Crystal, Symmetry, Functional, Remark, Volume per atom [Å^3/atom]
Pb2SeTe, I-42d, PET-OMat-S (machine-learned potential), -, 44.9
LiTiRhPb, F-43m, DFT (r2SCAN), -, 16.1
Sr2BiSbO6, R-3, DFT (LDA), -, 14.2
MnPtNi2N, P4/mmm, hybrid DFT (HSE06), doubtful, 11.6
CsRbSeF6, P3m1, PET-MAD-S 1.6 (machine-learned potential), -, 17.6
Hf4P, Pm-3m, MS-PBEl, -, 22.4
Na2SiS3, Cmc21, MACE-MPA-0 (machine-learned potential), -, 24.5
AuSi2P3, Imm2, MACE-MPA-0 (machine-learned potential), -, 19.4